Simulation summary

Crystal  System  Theory  Mean bond length from Zn to the ligand's O on N [Å]  avg. d(Zn–N_amine) [angstrom]  Average Zn–OH₂ bond length [angstrom]  nHB donated to outer-shell waters  Number of hydrogen bonds accepted from outer-sphere water molecules
[Zn(NH₂OH)₂(H₂O)₄]²⁺ complex in water  octahedral, singlet, ligand bound by 1 O on N and 1 amine N, protonated at O on N and amine N; ligand, in any protonation state: hydroxylamine  B3LYP-D4/C-PCM with 12 explicit outer waters  2.100  2.193  2.153  10  5